First-principles data

Q: What does DFT (r2SCAN) give for a vacancy of N next to interstitial H in beta-Si3N4 (P63/m) (on the N site with 3 Si neighbours at a mean 1.74 Å, net spin 0 μB at charge -2 and 1 μB at charge -3) (remark: such barriers missed their lab check, and real ones can be far lower)?
A: The classical capture barrier from the configuration-coordinate curves (electron capture at charge -2) is 0.24 eV and the Marcus capture barrier (electron capture at charge -2) is 0.23 eV.

Task: estimate the HISS result for Al on Si's site next to In on Si's site in diamond cubic Si (Fd-3m) (net spin 0 μB at charge 0 and 1 μB at charge -1) (remark: from an extrapolated curve; such barriers missed their lab check, and real ones can be far lower).
Answer: classical capture barrier from the configuration-coordinate curves (electron capture at charge 0) 0.07 eV and classical capture barrier from the configuration-coordinate curves (hole capture at charge -1) 1.20 eV

Task: estimate the DD-r2SCAN result for a N-for-O substitution in m-ZrO2 (on the O site with 3 Zr neighbours at a mean 2.09 Å, net spin 1 μB at charge +2 and 0 μB at charge +1, in a metastable form at charge +1) (remark: it has rearranged away from the named sites; one charge is never the lowest (negative U); such barriers missed their lab check, and real ones can be far lower).
Answer: classical capture barrier from the configuration-coordinate curves (electron capture at charge +2) 2.27 eV and Marcus capture barrier (electron capture at charge +2) 0.57 eV

Q: What does DD-r2SCAN give for the Nb–Si complex (Nb_Hf–Si_Hf) in monoclinic HfO2 (net spin 1 μB at charge -2 and 2 μB at charge -3) (remark: may be a broken-symmetry spin state; the pair isn't bound at some charges; such barriers missed their lab check, and real ones can be far lower)?
A: The classical capture barrier from the configuration-coordinate curves (electron capture at charge -2) is 0.05 eV and the Marcus capture barrier (electron capture at charge -2) is 0.05 eV.

Task: estimate the HISS result for a Zn-for-Hf substitution in hafnon (HfSiO4) (net spin 0 μB at charge 0 and 1 μB at charge -1, in a metastable form at charge -1) (remark: a lower electronic state was found; one charge is never the lowest (negative U); one vibration describes it poorly; from an extrapolated curve; such barriers missed their lab check, and real ones can be far lower).
Answer: classical capture barrier from the configuration-coordinate curves (electron capture at charge 0) 0.07 eV

Task: estimate the DD-r2SCAN result for Zn on Si's site in 4H-SiC (P63mc) (on the hexagonal site of Si, net spin 1 μB at charge -1 and 0 μB at charge -2) (remark: from an extrapolated curve; such barriers missed their lab check, and real ones can be far lower).
Answer: classical capture barrier from the configuration-coordinate curves (hole capture at charge -2) 1.09 eV

Q: What does DD-r2SCAN give for a vanadium-for-Ga substitution in beta-Ga2O3 (C2/m) (on the Ga site with 4 O neighbours at a mean 1.84 Å, net spin 0 μB at charge +2 and 1 μB at charge +1, in a metastable form at charge +1) (remark: such barriers missed their lab check, and real ones can be far lower)?
A: The classical capture barrier from the configuration-coordinate curves (electron capture at charge +2) is 0.58 eV and the Marcus capture barrier (electron capture at charge +2) is 0.58 eV.

Q: What does HISS give for Mg on Al's site in rhombohedral LaAlO3 (R-3c) (net spin 1 μB at charge 0 and 0 μB at charge -1) (remark: from an extrapolated curve; such barriers missed their lab check, and real ones can be far lower)?
A: The classical capture barrier from the configuration-coordinate curves (hole capture at charge -1) is 0.05 eV and the Marcus capture barrier (hole capture at charge -1) is 0.09 eV.

Task: estimate the hybrid DFT (HSE06) result for a Bi-for-Y substitution in C-type Y2O3 (on the Y site with 6 O neighbours at a mean 2.28 Å, net spin 0 μB at charge +2 and 1 μB at charge +1) (remark: one charge is never the lowest (negative U); the host also self-traps holes; such barriers missed their lab check, and real ones can be far lower).
Answer: classical capture barrier from the configuration-coordinate curves (hole capture at charge +1) 0.10 eV and Marcus capture barrier (hole capture at charge +1) 0.07 eV

Task: estimate the DD-r2SCAN result for a Cr-for-Hf substitution in HfZrO4 (Pc) (net spin 3 μB at charge -1 and 4 μB at charge -2) (remark: from an extrapolated curve; such barriers missed their lab check, and real ones can be far lower).
Answer: classical capture barrier from the configuration-coordinate curves (electron capture at charge -1) 0.01 eV

Task: estimate the DD-r2SCAN result for the Be–vacancy complex (Be_Ga–Va_Ga) in GaN (net spin 3 μB at charge -1 and 2 μB at charge -2, in a metastable form at charge -2) (remark: the spin is unsure; the carrier changes its orbital on the way; from an extrapolated curve; such barriers missed their lab check, and real ones can be far lower).
Answer: classical capture barrier from the configuration-coordinate curves (electron capture at charge -1) 0.46 eV and classical capture barrier from the configuration-coordinate curves (hole capture at charge -2) 1.37 eV

Task: estimate the HISS result for antisite Se on the Zn sublattice in ZnSe (net spin 0 μB at charge +2 and 1 μB at charge +1) (remark: a lower electronic state was found; the carrier changes its orbital on the way; from an extrapolated curve; such barriers missed their lab check, and real ones can be far lower).
Answer: classical capture barrier from the configuration-coordinate curves (electron capture at charge +2) 0.57 eV

Q: What does DFT (r2SCAN) give for the O–vacancy pair (O_C–Va_C) in cubic diamond (C) (net spin 0 μB at charge +2 and 1 μB at charge +1) (remark: may be a broken-symmetry spin state; one charge would lose its carrier to a band; such barriers missed their lab check, and real ones can be far lower)?
A: The classical capture barrier from the configuration-coordinate curves (hole capture at charge +1) is 0.06 eV and the Marcus capture barrier (hole capture at charge +1) is 0.06 eV.

Q: What does DFT (r2SCAN) give for a Bi-for-Sn substitution in rutile SnO2 (P4_2/mnm) (net spin 0 μB at charge +1 and 1 μB at charge 0) (remark: from an extrapolated curve; such barriers missed their lab check, and real ones can be far lower)?
A: The classical capture barrier from the configuration-coordinate curves (electron capture at charge +1) is 0.07 eV, the Marcus capture barrier (electron capture at charge +1) is 0.08 eV and the Marcus capture barrier (hole capture at charge 0) is 0.16 eV.

Task: estimate the hybrid DFT (HSE06) result for C on La's site in hexagonal La2O3 (P-3m1) (net spin 1 μB at charge -2 and 2 μB at charge -3, in a metastable form at charge -2) (remark: one charge is never the lowest (negative U); the same atoms are lower as another defect; the carrier changes its orbital on the way; one vibration describes it poorly; the host also self-traps holes; from an extrapolated curve; such barriers missed their lab check, and real ones can be far lower).
Answer: classical capture barrier from the configuration-coordinate curves (hole capture at charge -3) 1.51 eV

Q: What does HISS give for a Hg-for-Ge substitution in rutile GeO2 (net spin 1 μB at charge -1 and 0 μB at charge -2) (remark: such barriers missed their lab check, and real ones can be far lower)?
A: The classical capture barrier from the configuration-coordinate curves (electron capture at charge -1) is 0.22 eV, the Marcus capture barrier (electron capture at charge -1) is 0.27 eV, the classical capture barrier from the configuration-coordinate curves (hole capture at charge -2) is 1.08 eV and the Marcus capture barrier (hole capture at charge -2) is 0.79 eV.

Q: What does hybrid DFT (HSE06) give for a vacancy of Al in θ-Al2O3 (C2/m) (on the Al site with 4 O neighbours at a mean 1.77 Å, net spin 1 μB at charge -2 and 0 μB at charge -3) (remark: an unsure charge correction; from an extrapolated curve; such barriers missed their lab check, and real ones can be far lower)?
A: The classical capture barrier from the configuration-coordinate curves (hole capture at charge -3) is 0.28 eV.

Task: estimate the DD-r2SCAN result for a Bi-for-Ti substitution in anatase TiO2 (I4_1/amd) (net spin 0 μB at charge +1 and 1 μB at charge 0) (remark: one charge is never the lowest (negative U); the host also self-traps holes; such barriers missed their lab check, and real ones can be far lower).
Answer: classical capture barrier from the configuration-coordinate curves (hole capture at charge 0) 1.19 eV and Marcus capture barrier (hole capture at charge 0) 1.07 eV

Task: estimate the HISS result for the H interstitial in wurtzite BeO (net spin 0 μB at charge +1 and 1 μB at charge 0, in a metastable form at charge 0) (remark: one charge is never the lowest (negative U); the carrier changes its orbital on the way; from an extrapolated curve; such barriers missed their lab check, and real ones can be far lower).
Answer: classical capture barrier from the configuration-coordinate curves (electron capture at charge +1) 0.00 eV

Task: estimate the HISS result for the Mg–N complex (Mg_Zn–N_O) in monoclinic InGaZnO4 (P2/m) (with its cations ordered, on the O site with 2 Ga + 2 Zn neighbours at a mean 2.03 Å, net spin 1 μB at charge +2 and 0 μB at charge +1, in a metastable form at charge +2) (remark: one charge is never the lowest (negative U); the pair isn't bound at some charges; from an extrapolated curve; such barriers missed their lab check, and real ones can be far lower).
Answer: classical capture barrier from the configuration-coordinate curves (hole capture at charge +1) 0.00 eV

Q: What does HISS give for a vacancy of P in zinc-blende GaP (F-43m) (net spin 1 μB at charge 0 and 0 μB at charge -1) (remark: one charge is never the lowest (negative U); one vibration describes it poorly; the carrier moves to other atoms on the way, and a lower barrier may exist; such barriers missed their lab check, and real ones can be far lower)?
A: The classical capture barrier from the configuration-coordinate curves (hole capture at charge -1) is 1.38 eV and the Marcus capture barrier (hole capture at charge -1) is 0.12 eV.

Task: estimate the hybrid DFT (HSE06) result for Fe on Zn's site in wurtzite ZnO (P63mc) (net spin 5 μB at charge +1 and 4 μB at charge 0) (remark: such barriers missed their lab check, and real ones can be far lower).
Answer: classical capture barrier from the configuration-coordinate curves (electron capture at charge +1) 0.21 eV and classical capture barrier from the configuration-coordinate curves (hole capture at charge 0) 0.68 eV

Task: estimate the DFT (r2SCAN) result for a Na-for-Al substitution in AlN (net spin 2 μB at charge +2 and 3 μB at charge +1) (remark: the spin is unsure; may be a broken-symmetry spin state; one charge would lose its carrier to a band; such barriers missed their lab check, and real ones can be far lower).
Answer: classical capture barrier from the configuration-coordinate curves (hole capture at charge +1) 0.49 eV and Marcus capture barrier (hole capture at charge +1) 0.50 eV

Task: estimate the DFT (r2SCAN) result for a Cr-for-Ti substitution in tetragonal SrTiO3 (net spin 1 μB at charge +1 and 2 μB at charge 0) (remark: the carrier changes its orbital on the way; depends on the cell's size; may include a distortion of the host itself; from an extrapolated curve; such barriers missed their lab check, and real ones can be far lower).
Answer: classical capture barrier from the configuration-coordinate curves (hole capture at charge 0) 0.01 eV

Task: estimate the HISS result for an indium–oxygen divacancy (Va_In–Va_O) in bixbyite In2O3 (on the In site with 6 O neighbours at a mean 2.19 Å, net spin 1 μB at charge +2 and 0 μB at charge +1) (remark: one charge is never the lowest (negative U); such barriers missed their lab check, and real ones can be far lower).
Answer: classical capture barrier from the configuration-coordinate curves (electron capture at charge +2) 0.00 eV and Marcus capture barrier (electron capture at charge +2) 0.00 eV

Task: estimate the DFT (r2SCAN) result for the Mg–Li complex (Mg_Si–Li_i) in α-quartz SiO2 (net spin 2 μB at charge +1 and 1 μB at charge 0) (remark: the spin is unsure; such barriers missed their lab check, and real ones can be far lower).
Answer: classical capture barrier from the configuration-coordinate curves (hole capture at charge 0) 0.03 eV and Marcus capture barrier (hole capture at charge 0) 0.04 eV

Task: estimate the DD-r2SCAN result for the Ta interstitial in GaAs (net spin 3 μB at charge +2 and 2 μB at charge +1) (remark: from an extrapolated curve; such barriers missed their lab check, and real ones can be far lower).
Answer: classical capture barrier from the configuration-coordinate curves (electron capture at charge +2) 0.11 eV

Task: estimate the DFT (r2SCAN) result for a Ni-for-Si substitution in orthorhombic Si2N2O (Cmc2_1) (net spin 3 μB at charge -1 and 2 μB at charge -2) (remark: from an extrapolated curve; such barriers missed their lab check, and real ones can be far lower).
Answer: classical capture barrier from the configuration-coordinate curves (electron capture at charge -1) 1.05 eV and classical capture barrier from the configuration-coordinate curves (hole capture at charge -2) 1.87 eV